First-principles data

Sr2Ni2SnSi3 (Cm), +1.5% uniaxial strain along [100], other dimensions held by HSE => density of electronic states g(E) within roughly 0.4 eV on either side of the Fermi level 0.325 states/eV per atom, strain energy 1.812 meV/atom, uniaxial tensile stress (negative in compression) 1.914 GPa
S7Y2Zr2 (C2/m) by GGA-PBEsol => harmonic average of the effective mass of holes over crystal directions 0.638 mₑ
IrGe (P213) by LDA => density of electronic states g(E) within roughly 0.2 eV on either side of the Fermi level 0.185 states/eV per atom
AlTi2W (P4/mmm) by GGA-PBEsol => elastic constant C13 106.8 GPa, elastic constant C33 215.1 GPa, elastic constant C44 86.54 GPa, Poisson's ratio (Voigt–Reuss–Hill average) 0.281, aggregate compressional wave velocity VP 5.659 km/s, transverse elastic wave velocity in the polycrystal 3.125 km/s
Ge4S2SeSn4Te5 (P2/m), +3% biaxial strain in the (001) plane by r²SCAN => strain energy 11.66 meV/atom
GeO6PtSr2 (Fm-3m) by GGA-PBEsol => spectral reflectance at 589 nm 18.34 %, index of refraction n for 589 nm light 2.455, extinction coefficient κ (λ = 589 nm) 0.300, index of refraction n for 193 nm light 1.873, extinction coefficient κ (λ = 193 nm) 0.671
MgMnSe2 (P-4m2) by HSE => calculated electronic band gap 2.54 eV
BaMoSe4 (I41/a) by LAK => calculated minimum direct band gap 0.986 eV
GeNi4TiZn2 (P4/mmm), P4/mmm order with 100% unlike pairs by optB88-vdW => density of electronic states g(E) within roughly 0.4 eV on either side of the Fermi level 0.687 states/eV per atom
Na2NbO6Ta (Imm2) by HSE (remark: doubtful) => harmonic average of the effective mass of holes over crystal directions 1.553 mₑ
ScBi3Sb2Se9 (P3m1) by r2SCAN+D3(BJ) => harmonic average of the effective mass of holes over crystal directions 0.458 mₑ
O4YYb (Cm) by MACE-MPA-0 (machine-learned potential) => bulk modulus K 112 GPa
Cu2NiSn (P4/mmm), -4.5% uniaxial strain along [110] by rMS-RPBEl => density of electronic states g(E) within roughly 0.2 eV on either side of the Fermi level 0.408 states/eV per atom, mean magnitude of the group velocity on the Fermi surface 7.466 10⁵ m/s, strain energy 20.35 meV/atom, uniaxial tensile stress (negative in compression) -11.43 GPa
CdLi2SiTe4 (I-42m) by HSE => calculated minimum direct band gap 2.131 eV
FeTi2Si2 (C2/m), -3% biaxial strain in the (001) plane by r²SCAN (remark: doubtful: two programs disagree under PBEsol) => extinction coefficient κ (λ = 589 nm) 3.181
WMoSe4 (Cmm2) by rev-vdW-DF2 => volume 20.9 Å³ per atom